DFT results

Crystal; Case; Theory; Remark; Result
β-Si₃N₄(0001) slab with 6.0 NH₂ and 6.0 NH surface sites per nm²; "reaction N-SiH2I* + NH2 → N-SiH2(NH2)* + I (ligand's substitution by a radical; following N-H* + SiH2I2 → N-SiH2I* + HI; the grafted Si is bonded to one NH of the surface), calculated in a cell of 1.50 square nanometers"; HSE06-D3(BJ)//r2SCAN+rVV10; -; "computed thin-slab Eg including surface states prior to reaction 4.44 eV; slab HOMO energy vs. vacuum before reaction -5.42 eV; vacuum-referenced LUMO level of the slab prior to the reaction -0.97 eV; computed post-reaction bandgap of the thin slab with surface states included and any volatile product desorbed 4.18 eV; post-reaction HOMO level of the slab relative to E_vac (any gaseous by-product removed) -4.91 eV; energy of the slab's lowest unoccupied state relative to the vacuum level after reaction and removal of any gas-phase product -0.73 eV"
α-cristobalite SiO2(101) with 4.9 single silanols per nm²; etch step (*O)3SiH + HCl(g) → (*O)2SiHCl + *OH (HCl breaking the Si-O back bond), 1.63 nm² cell; HSE06-D3(BJ)//r2SCAN+rVV10; -; "computed Eg of the thin slab before reaction, surface states included 7.72 eV; slab HOMO energy vs. vacuum before the reaction step -9.00 eV; E_LUMO − E_vac of the slab before reaction -1.27 eV; computed electronic band gap of the thin slab in the transition structure, with surface states included 6.50 eV; computed band gap of the thin slab with adsorbed products, including surface states 7.17 eV"
otherwise saturated Cl/Si(001)-(2×1) surface; reaction AlCl3(g) → AlCl2* + Cl* (dissociative adsorption) at the two atoms of one dimer (bare Si and bare Si), calculated in a cell of 2.36 square nanometers; r2SCAN+rVV10; its k-points omit Γ, so the gap may be too wide; "computed thin-slab Eg including surface states prior to reaction 1.16 eV; computed thin-slab band gap with surface states for the activated complex 1.84 eV; computed thin-slab band gap including surface states with the products adsorbed 1.84 eV"
Ge(111) surface with each topmost Ge atom bonded to one H atom; etch step (*Ge)SiI3 + HF(g) + H2O(g) → *GeH + H2O(g) + SiI3F(g) (HF breaking the last Si-Ge back bond, with H2O as the proton's relay), computational cell spanning 1.25 nm² in the surface plane; r2SCAN+rVV10; its k-points omit Γ, so the gap may be too wide; "computed Eg of the thin slab before reaction, surface states included 1.49 eV; computed Eg (thin slab with surface states, after the step, any gaseous product desorbed) 1.49 eV"
clean GaN(10-10) surface; etch step CH3Cl(g) → CH3 (on 1 N) + Cl (on 1 Ga) (CH3Cl breaking its C-Cl bond), computational cell spanning 0.99 nm² in the surface plane; HSE06-D3(BJ)//r2SCAN+rVV10; -; "computed Eg of the thin slab before reaction, surface states included 2.82 eV; slab HOMO energy vs. vacuum before the reaction step -6.32 eV; E_LUMO − E_vac of the slab before reaction -3.50 eV; computed electronic band gap of the thin slab in the transition structure, with surface states included 2.71 eV; computed band gap of the thin slab with adsorbed products, including surface states 2.62 eV"
H-terminated Si₀.₅Ge₀.₅(100)-(2×1) with one H per dimer atom; etch step (*Ge)(*GeH)(*Si)Si(OH) + H2O(g) + H2O(g) → (*Ge)(*GeH)Si(OH)2 + *SiH + H2O(g) (H2O breaking the Si-Si back bond, with a second H2O as the proton's relay), 1.22 nm² surface cell, reaction at Si breaking its 2.36 Å bond, initial-state bond distances 1.66 Å (O), 2.36 Å (Si), 2.41 Å (Ge) and 2.47 Å (Ge); r2SCAN+rVV10; "its k-points omit Γ, so the gap may be too wide; one random arrangement of the alloy"; "computed Eg of the thin slab before reaction, surface states included 1.63 eV; computed electronic band gap of the thin slab in the transition structure, with surface states included 1.46 eV; computed Eg (thin slab with surface states, after the step, any gaseous product desorbed) 1.75 eV"